Calculations on the (101) surface of Ta4IrCo [P4/mcc] (7.8 Å film) with DFT-LDA (remark: doubtful: it includes the strain energy of another functional's geometry) yield a surface energy γ of 3.3 J m-2.

Calculations on the point defect Ti<sub>Sr</sub> in tetragonal HfO<sub>3</sub>Sr (1 in 8) with mBJ yield a calculated widest gap in the density of states around E<sub>F</sub> of 2.640 eV and a calculated gap between the highest occupied and lowest unoccupied levels of 2.414 eV. Experiment gives undoped HfO3Sr (cubic perovskite, Pm-3m) a band gap of 6.1 eV.

Calculations on the (11-20) surface of Co<sub>3</sub>Ni<sub>2</sub>Pd [P-6m2, No. 187] (5.1 Å film) with vdW-DF2 yield a density of electronic states g(E) within roughly 0.2 eV on either side of the Fermi level of 1.382 states/eV per atom and a largest on-site spin moment of 1.930 μ_B.

With r²SCAN, we obtain for the neutral point defect V<sub>Ba</sub> (site 1 of 2) in Ba<sub>3</sub>FeO<sub>9</sub>Sn<sub>2</sub> [P-3m1, No. 164] (30-atom cell) a density of electronic states g(E) within roughly 0.4 eV on either side of the Fermi level of 0.278 states/eV per atom, an electron spin polarization in an energy window around E<sub>F</sub> of -9.55 %, a M<sub>tot</sub> per cell of 6.69 μ_B and a largest on-site spin moment of 2.764 μ_B.

With HSE, we obtain for Ti2NiB2 [P4/mbm] a density of electronic states g(E) within roughly 0.4 eV on either side of the Fermi level of 0.321 states/eV per atom.

Calculations on the point defect Ir<sub>Ag</sub> in Ag (1 in 27) with r²SCAN+SOC (remark: doubtful) yield a density of electronic states g(E) within roughly 0.4 eV on either side of the Fermi level of 0.269 states/eV per atom.

With GGA-PBEsol, we obtain for the point defect Zr<sub>Cu</sub> in chalcopyrite BCuSe<sub>2</sub> [I-42d, No. 122] (1 in 8) a M<sub>tot</sub> per cell of 1.076 μ_B and a largest on-site spin moment of 0.435 μ_B.

With r²SCAN, we obtain for the (110) surface of IrNiO<sub>4</sub> [I4<sub>1</sub>md, No. 109] (4.4 Å film) (remark: doubtful: the cell isn't fully relaxed) a calculated E<sub>g</sub> of 0.3 eV.

Calculations on Hf3Ta3ZrV2 [R3] with PET-OMat-S (machine-learned potential) yield an E<sub>f</sub> of 0.1 eV per atom.

Calculations on CaScSe<sub>2</sub> [P4/nmm, No. 129] with GGA-PBEsol yield a density of electronic states g(E) within roughly 0.4 eV on either side of the Fermi level of 0.386 states/eV per atom.

Calculations on a neutral Ga-on-As antisite (site 3 of 3) in Ga6AlAs7 [R3] (42-atom cell) with r²SCAN yield an average outward displacement of the defect's nearest neighbors of -0.022 angstrom and a largest displacement magnitude among host-lattice atoms of 0.044 angstrom.

Calculations on the (110) surface of Ag3Cu7 [Pmmm] (8.1 Å film) with HSE (remark: doubtful: the cells may differ in a second way, such as a distortion that only some of them made, so their differences needn't come from the stated change) yield a workfunction of 4.4 eV.

Calculations on the neutral point defect Zr<sub>Pd</sub> in In<sub>5</sub>PdZr [P4/mmm, No. 123] (28-atom cell) with AM05 yield a density of electronic states g(E) within roughly 0.4 eV on either side of the Fermi level of 0.494 states/eV per atom.

With GGA-PBEsol, we obtain for RuCo2Al [Fm-3m] a lattice constant a of 5.774 angstrom, a mass density of 8.484 g/cm3, a mean nearest-neighbour distance of 2.500 angstrom and a separation of the closest pair of atoms of 2.500 angstrom.

With HSE, we obtain for the (110) surface of HfPdCu [P4/mmm] (9.5 Å film) a density of electronic states g(E) within roughly 0.2 eV on either side of the Fermi level of 0.402 states/eV per atom.

Calculations on the (100) surface of Lu2Ni2In [P4/mbm] (3.6 Å film) with SevenNet-0 (machine-learned potential) yield a surface energy γ of 1.2 J m-2.